First-principles data

Within DFT (r2SCAN), an O vacancy with added 2 F near the interface of amorphous HfO2 on amorphous In2O3 (2.0 Å into the amorphous HfO2 from interface 1) (remark: one site in one model; the glass itself may hold the carrier; the same calculation in HSE06 missed its lab check) is found to have a transition level above valence band of amorphous In2O3 (+1/0) of 0.26 eV.